Computed values

DD-RSH-CAM predicts that orthorhombic potassium beryllium phosphate (Pna2_1, orthorhombic) has a calculated energy by which the lowest direct gap exceeds the band gap with the DD-RSH-CAM functional of 0.00 eV.
DD-RSH-CAM predicts that NaBC (P63/mmc) has a calculated energy by which the lowest direct gap exceeds the band gap with the DD-RSH-CAM functional of 0.25 eV.
DD-RSH-CAM with spin-orbit coupling predicts that Cs2RbAlBr6 (Fm-3m) has a calculated energy by which the lowest direct gap exceeds the band gap with the DD-RSH-CAM functional of 0.00 eV.
DD-RSH-CAM with spin-orbit coupling gives cubic K6BiH2I (Fm-3m, cubic) a calculated energy by which the lowest direct gap exceeds the band gap with the DD-RSH-CAM functional of 0.00 eV.
DD-RSH-CAM gives monoclinic Na6(C2)(CN2)2 (C2/m, monoclinic) a calculated energy by which the lowest direct gap exceeds the band gap with the DD-RSH-CAM functional of 0.16 eV.
DD-RSH-CAM with spin-orbit coupling predicts that rhombohedral lead hafnium oxide (R3c, rhombohedral) has a calculated energy by which the lowest direct gap exceeds the band gap with the DD-RSH-CAM functional of 0.00 eV.
DD-RSH-CAM with spin-orbit coupling predicts that cubic CsK2P (Fm-3m, cubic) has a calculated energy by which the lowest direct gap exceeds the band gap with the DD-RSH-CAM functional of 0.00 eV.
DD-RSH-CAM with spin-orbit coupling gives cubic cesium hexachloroselenate(IV) (Fm-3m, cubic) a calculated energy by which the lowest direct gap exceeds the band gap with the DD-RSH-CAM functional of 0.23 eV.